Computed values

Within DD-r²SCANH with spin-orbit coupling, CdAl$_{2}$Te$_{4}$ (I-42m) is found to have an excess of the smallest direct bandgap over the fundamental bandgap at the DD-r2SCANH level of 0.00 eV.

Within DD-r²SCANH with spin-orbit coupling, YAP (yttrium monoaluminate) is found to have an excess of the smallest direct bandgap over the fundamental bandgap at the DD-r2SCANH level of 0.00 eV.